First-principles data

Within r²SCAN, Na3Ba9Rh2 (space group P-3m1) is found to have an average energy of a set of vacancies of 0.95 eV.